Calculated properties

crystal	symmetry	system	method	remark	result
LuLaSe3	Pnma	-	r2SCAN+rVV10	-	volume per atom 25.4 Å^3/atom
Ti3Sc2RbN6	P-3m1	-	r2SCAN, for its lowest face	-	work function Φ 2.46 eV
Cu12Sr5GeSi6Se24	C2	-	r2SCANh	-	volume per atom 23.4 Å^3/atom
AlAuPt2(001)	P4/mmm	-	DFT-r2SCAN	-	γ_surf 1.24 J/m2
Hf6Sc5N12	P-3m1	-	DFT-r2SCAN	-	bulk modulus B0 209 GPa
Tl32BiO56P15	P3m1	-	DFT-r2SCAN	-	crystal density 7.61 g/cm3; E_compound − E_competing phases 53 meV/atom; cohesive energy Ec 4.40 eV per atom
TaTi3YN5(102)	Pmmn	-	DFT-PBEsol	-	vacuum work function 2.95 eV
strontium tellurate (SrTeO4)	Pbcn	-	DFT-r2SCAN	-	shear elastic modulus 27 GPa; E-modulus 73 GPa
Sn2PbZr2Y3(201)	Cmcm	-	DFT-r2SCAN	-	vacuum work function 3.35 eV
ScTlTe2(0001)	R-3m	-	r2SCAN+rVV10	may be polar	γ_surf 0.69 J/m2
Ni3Nb4Ge7	F222	-	DFT-r2SCAN	-	net magnetization 0.00 μ_B/atom
InPSe2S2	P1	-	HSE06+D3	-	volume per atom 24.8 Å^3/atom
Lu7InNb8O31	P1	-	DFT-r2SCAN	-	volume per atom 12.1 Å^3/atom
CrOF	P-3	-	r2SCAN+U+rVV10	-	exfoliation energy 19.2 meV/Å^2
TaOsO6	Fm-3m	-	DFT-r2SCAN	-	shear elastic modulus 119 GPa; E-modulus 307 GPa
Co2GaGe2	P-3m1	(01-11) surface, no spin	DFT-PBEsol	-	γ_surf 1.36 J/m2
Zr3Sc7Na3S15	Cm	-	DFT-r2SCAN	-	crystal density 3.27 g/cm3; E_compound − E_competing phases 66 meV/atom; cohesive energy Ec 5.30 eV per atom; density of states at the Fermi level 0.24 per eV per atom
TaBiCaSrO6	P2_1	-	DFT-r2SCAN	-	bulk modulus B0 113 GPa
Hf3Cu4O8	R-3m	-	DFT-r2SCAN	-	heat of formation -2.31 eV per atom
RbSbTe2	R-3m	-	HSE06 with spin-orbit coupling	-	calculated band-gap energy 0.99 eV
Ga6CdMg16PbAg8S32	P-42m	-	r2SCANh	-	volume per atom 22.5 Å^3/atom
LaRbSi2Te2O12	P312	-	DFT-HSE06	-	calculated smallest valence-to-conduction band separation at the same k-point 5.52 eV
LiBiO3	R-3	-	DFT-r2SCAN	-	volume per atom 12.4 Å^3/atom
Al2Fe8Si	C2/m	-	DFT-r2SCAN	-	maximum local moment m_max 2.68 Bohr magnetons; saturation magnetic polarisation Js 1.74 T; magnitude of the spin polarisation P at the Fermi energy 37 %; E(lowest non-FM order) − E(FM) 43 meV per magnetic atom